tungsten molybdenum nitride WMo₇N₈ [P3m1, #156]; MACE-MPA-0 (machine-learned potential); Hill shear modulus: 196.5 GPa; Young's modulus (Voigt–Reuss–Hill average): 501.0 GPa; C11: 556.5 GPa; C12: 189.7 GPa; C13: 273.4 GPa; C33: 854.9 GPa
cadmium zinc telluride CdZnTe₂ [R3m, #160]; PET-MAD-S 1.6 (machine-learned potential); Hill shear modulus: 18.48 GPa; Young's modulus (Voigt–Reuss–Hill average): 48.31 GPa; relative energy vs. the P3m1 polymorph: -6.70 meV atom⁻¹; Poisson's ratio (Hill): 0.307; isotropic aggregate VP: 3.423 km/s; polycrystalline transverse sound velocity: 1.807 km/s
Zn6S3SeTe2 [Pmm2]; MACE-MPA-0 (machine-learned potential); Hill shear modulus: 22.82 GPa; Young's modulus (Voigt–Reuss–Hill average): 59.98 GPa; Poisson's ratio (Hill): 0.314; isotropic aggregate VP: 4.195 km/s; polycrystalline transverse sound velocity: 2.183 km/s; ΘD (elastic): 252.9 K
ScAlO3 [R32]; rigid-ion Morse (force field); Hill shear modulus: 105.8 GPa; Young's modulus (Voigt–Reuss–Hill average): 276.4 GPa; C11: 390.0 GPa; C12: 181.2 GPa; C13: 154.9 GPa; C33: 375.3 GPa [experimental value: ScAlO3 (perovskite, Pnma): shear modulus 140 GPa (isotropic aggregate value)]